DFT results

Task: estimate the r2SCAN meta-GGA result for Cl substituting for P in Ti5SbP2 in I4/mcm (12.5% Cl).
Answer: N(E) within ~0.4 eV of E$_{F}$ 0.575 states/eV per atom

Q: What does optB88-vdW give for an As atom occupying a Se lattice site (AsSe) (site 1 of 2) in Pt$_{3}$S$_{2}$Se$_{2}$Te$_{2}$ in P3m1 (1 out of 8)?
A: The N(E) within ~0.4 eV of E$_{F}$ is 0.270 states/eV per atom.

Task: estimate the optB88-vdW result for a neutral C interstitial (C$_{\mathrm{i}}$) in Ti$_{3}$Ta$_{3}$C$_{4}$Si$_{2}$ in P$\bar{3}$m1 (48-atom simulation cell).
Answer: N(E) within ~0.4 eV of E$_{F}$ 0.330 states/eV per atom

Q: What does r2SCAN meta-GGA give for the neutral Al vacancy (VAl) (4-fold site) in Hf$_{2}$TiRh$_{2}$NiAl$_{3}$ in Amm2 (27-atom simulation cell)?
A: The N(E) within ~0.4 eV of E$_{F}$ is 0.508 states/eV per atom.

Q: What does DFT-LDA give for Ga substituting for In in Ni3Au2In2 in R-3m (25% Ga)?
A: The N(E) within ~0.4 eV of E$_{F}$ is 0.584 states/eV per atom.

Task: estimate the r²SCAN+SOC result for a neutral Pt vacancy in Ti2PtAl3 in Cmmm (36-atom cell).
Answer: N(E) within ~0.4 eV of E$_{F}$ 0.627 states/eV per atom

Task: estimate the HSE06 hybrid DFT result for the neutral Pt vacancy (VPt) in YPt$_{2}$Cu in P4/mmm (32-atom simulation cell) (remark: doubtful).
Answer: N(E) within ~0.4 eV of E$_{F}$ 0.171 states/eV per atom

Q: What does DFT-LDA give for the neutral Ca vacancy (VCa) (next to 2 Ca and 6 Mg) in Ca$_{4}$Mg$_{3}$ in R$\bar{3}$ (28-atom simulation cell)?
A: The N(E) within ~0.4 eV of E$_{F}$ is 0.893 states/eV per atom.

Q: What does r²SCAN+rVV10 give for Pt$_{4}$Cu$_{2}$Al$_{9}$ in P$\bar{1}$?
A: The N(E) within ~0.4 eV of E$_{F}$ is 0.203 states/eV per atom.

Q: What does HSE06 hybrid DFT give for the neutral Ba vacancy (VBa) in BaZn$_{2}$Si$_{2}$ in I4/mmm (25-atom simulation cell)?
A: The N(E) within ~0.4 eV of E$_{F}$ is 0.209 states/eV per atom.

Q: What does r²SCAN+D3(BJ) give for As substituting for O (2-fold site) in PdHgRh2O6 in Cmmm (1 in 18)?
A: The N(E) within ~0.4 eV of E$_{F}$ is 0.621 states/eV per atom.

Task: estimate the HSE06 hybrid DFT result for Zr$_{2}$TiAl$_{3}$ in P6$_{3}$/mmc.
Answer: N(E) within ~0.4 eV of E$_{F}$ 0.644 states/eV per atom

Task: estimate the SOGGA result for Ta substituting for Mo (site 3 of 3) in Mo5B2P in I4/mcm (10% Ta).
Answer: N(E) within ~0.4 eV of E$_{F}$ 0.623 states/eV per atom

Task: estimate the HSE12 result for a neutral Sb antisite on the In site (SbIn) (site 3 of 3) in ordered InAs$_{0.4}$Sb$_{0.6}$ in C2/m (30-atom simulation cell).
Answer: N(E) within ~0.4 eV of E$_{F}$ 0.391 states/eV per atom

Q: What does DFT (PBEsol) give for a Cd atom occupying a Pd lattice site (CdPd) (next to 6 Ag, 4 Pd and 2 Sn) in Pd$_{3}$Ag$_{2}$Sn in C2/m (1 out of 18)?
A: The N(E) within ~0.4 eV of E$_{F}$ is 0.306 states/eV per atom.

Task: estimate the LDA (VWN) result for the neutral Zn vacancy (VZn) (next to 4 Pt and 4 Zn) in La$_{2}$Pt$_{5}$Zn$_{5}$ in Pmmm (24-atom simulation cell).
Answer: N(E) within ~0.4 eV of E$_{F}$ 0.457 states/eV per atom

Q: What does DFT-LDA give for Ti4Zn2Al3Ga3 in Cm?
A: The N(E) within ~0.4 eV of E$_{F}$ is 0.475 states/eV per atom.

Q: What does HSE06 hybrid DFT give for Au substituting for Ir in Ca2Ir2GaAl in C2/c (1 in 8)?
A: The N(E) within ~0.4 eV of E$_{F}$ is 0.354 states/eV per atom.

Q: What does r²SCAN+SOC give for SrPd$_{2}$GaSi in P4/nmm?
A: The N(E) within ~0.4 eV of E$_{F}$ is 0.524 states/eV per atom.

Q: What does MS-PBEl give for NiSbTe in P2$_{1}$3?
A: The N(E) within ~0.4 eV of E$_{F}$ is 0.492 states/eV per atom.

Q: What does r²SCAN+D3(BJ)-ATM+SOC give for a neutral Ta antisite on the W site (TaW) in Ta$_{2}$WMoC$_{4}$ in P3m1 (32-atom simulation cell)?
A: The N(E) within ~0.4 eV of E$_{F}$ is 0.511 states/eV per atom.

Q: What does r2SCAN meta-GGA give for a neutral Pd-on-Ag antisite in Pt5PdAg2 in C2/m (32-atom cell)?
A: The N(E) within ~0.4 eV of E$_{F}$ is 1.172 states/eV per atom.

Task: estimate the BEEF-vdW result for an Au atom occupying a Cu lattice site (AuCu) in BaCuSn in P6$_{3}$/mmc (1 out of 8).
Answer: N(E) within ~0.4 eV of E$_{F}$ 0.714 states/eV per atom

Task: estimate the r2SCAN meta-GGA result for an Y atom occupying a Sc lattice site (YSc) (6-fold site) in Sc$_{8}$C$_{3}$NS$_{3}$ in R$\bar{3}$m (1 out of 16).
Answer: N(E) within ~0.4 eV of E$_{F}$ 0.304 states/eV per atom

Q: What does DFT (PBEsol) give for a Zn atom occupying a Fe lattice site (ZnFe) (site 6 of 7) in MnFe$_{7}$Pt$_{3}$Ni$_{3}$ in P4mm (Zn doping level: 7.14%)?
A: The N(E) within ~0.4 eV of E$_{F}$ is 0.951 states/eV per atom, the near-E$_{F}$ spin polarization is -33.71 %, the total magnetization of the cell is 47.27 Bohr magnetons and the largest single-site spin moment (m$_{max}$) is 2.980 Bohr magnetons.

Q: What does r²SCAN+SOC give for CrIr$_{3}$ in Pm$\bar{3}$m?
A: The N(E) within ~0.4 eV of E$_{F}$ is 0.716 states/eV per atom, the largest single-site spin moment (m$_{max}$) is 2.465 Bohr magnetons and the highest atom-resolved orbital moment m$_{L}$ in absolute value is 0.093 Bohr magnetons.

Task: estimate the TM result for a neutral In antisite on the Ti site (InTi) in Ti$_{2}$Ir$_{2}$In in P4/mbm (30-atom simulation cell).
Answer: N(E) within ~0.4 eV of E$_{F}$ 0.614 states/eV per atom

Q: What does r2SCAN meta-GGA give for a Zn atom occupying an In lattice site (ZnIn) in ordered In$_{0.5}$Ga$_{0.5}$Sn in P4/mmm (1 out of 8) (remark: doubtful: the cells may differ in a second way, such as a distortion that only some of them made, so their differences needn't come from the stated change)?
A: The N(E) within ~0.4 eV of E$_{F}$ is 0.451 states/eV per atom.

Task: estimate the DFT (PBEsol) result for Hf$_{2}$Ta$_{2}$AlC$_{3}$ in P6$_{3}$/mmc.
Answer: N(E) within ~0.4 eV of E$_{F}$ 0.250 states/eV per atom

Task: estimate the r²SCAN+SOC result for AgSn2InTe4 in P2/m.
Answer: N(E) within ~0.4 eV of E$_{F}$ 0.357 states/eV per atom

Task: estimate the DFT (PBEsol) result for SnY₄SbS₂ in No. 10.
Answer: N(E) within ~0.4 eV of E$_{F}$ 0.405 states/eV per atom, Hill shear modulus 39.01 GPa, Hill Young's modulus E$_{H}$ 99.78 GPa, highest zone-center phonon frequency of the computed cell 256.4 1/cm, Poisson's ratio (Hill) 0.279 and longitudinal sound speed in the polycrystalline material 4.761 km/s

Q: What does r²SCAN+SOC give for a Mo atom occupying a Ti lattice site (MoTi) in cubic Laves phase TiCr$_{2}$ (1 out of 8)?
A: The N(E) within ~0.4 eV of E$_{F}$ is 0.592 states/eV per atom.